Simulation summary

According to r2SCAN + Boltzmann transport, Si-terminated fluorite CoSi2(111) with a flat, clean surface (cut leaving the top layer 0.77 Å over a (Co) layer, lateral cell area 147 Å²) (remark: this method missed its lab check on pure metals) has a diffuse scattering fraction 1 - p (0 for specular scattering) of 0.314, an excess resistivity × film thickness per surface, thick-film limit of 5.92 μΩ cm nm, a pre-relaxation diffuseness 1 - p of electron scattering (0 if perfectly specular) of 0.314 and an excess resistivity × film thickness per surface, thick-film limit, assuming completely diffuse surface scattering of 18.88 μΩ cm nm.